First-principles data

| crystal | symmetry | system | method | remark | result |
|---|---|---|---|---|---|
| HoCoIn<sub>5</sub> | P4/mmm | Ni-on-Co substitution (Ni<sub>Co</sub>), 1 in 4 | r2SCAN+SOC | - | total magnetic moment per cell 13.83 μB; largest local spin magnetic moment μ<sub>spin</sub> 3.483 μB; maximum absolute local orbital moment 1.634 μB |
| CaAu2In2 | - | (100) film, about 9 Å thick (on the ordered crystal's own axes), with Ge for the outermost In | GGA-PBEsol | - | average nearest-neighbor distance ⟨d<sub>NN</sub>⟩ 2.742 Å; thickness excluding van der Waals radii 6.399 Å; separation between a replacement atom and the closest atom in the rest of the thin film 2.584 Å |
| Fe<sub>2</sub>Co<sub>3</sub> | - | (0001) surface slab, about 8 Å thick ({111} on the underlying cubic axes), with Mn for the outermost Co | GGA-PBEsol | - | net spin moment 2.44 μB per atom |
| MnPt4Zn3 | Pmmm | - | HISS | - | volume 14.4 Å³/atom |
| BaPd<sub>4</sub>B | Pnma | (001) surface, 17.9 Å film | GGA-PBEsol | - | calculated band gap 0.00 eV |
| V<sub>2</sub>NiSi<sub>2</sub> | C2/m | Cu-on-Ni substitution (Cu<sub>Ni</sub>), 1 in 6 | GGA-PBEsol | - | substitution energy E<sub>sub</sub> 1.05 eV |
| SnZnS2 | P63mc | sheet, 2 layers | rVV10 | - | cleavage energy 1.04 J/m^2 |
| ZnAs<sub>2</sub> | Pna2<sub>1</sub> | - | r²SCAN | - | photon energy at which the absorption coefficient reaches 10 μm⁻¹ 1.883 eV; spectral reflectance at 589 nm 38.78 %; 589 nm refractive index 4.165; extinction coefficient at 589 nm 0.732; 193 nm refractive index 1.599; extinction coefficient at 193 nm 2.492 |
| AuAg<sub>5</sub> | P4/mmm | (110) surface, 4.1 Å film | GGA-PBEsol | - | near-Fermi-level density of states (DOS, window half-width ≈ 0.2 eV) 0.276 states/eV per atom |
| HfTiNbN<sub>3</sub> | P3m1 | - | HSEsol+SOC | - | calculated band gap 0.00 eV |
| NpSeO5 | P21/m | sheet, 2 layers | HSE06+D3(BJ) | doubtful: the result may owe much to the strain of another method's geometry | calculated band gap 3.28 eV |
| Ta<sub>3</sub>WS<sub>7</sub>Se | Cm | neutral Ta monovacancy (V<sub>Ta</sub>) (site 3 of 3), 36-atom cell | rVV10 | - | near-Fermi-level density of states (DOS, window half-width ≈ 0.4 eV) 0.529 states/eV per atom |